## MgCN2 (P63/mmc), Al on Mg's site
r2SCAN with HSE06 band edges results
remark: further charges may be stable
emission width at 300 K (hole capture at charge 0): 1.13 eV

## CdGeAsP (I2_12_12_1, no. 24), In at the Cd position (InCd)
r2SCAN with HSE06 band edges results
transition level below conduction band (+1/0): 0.00 eV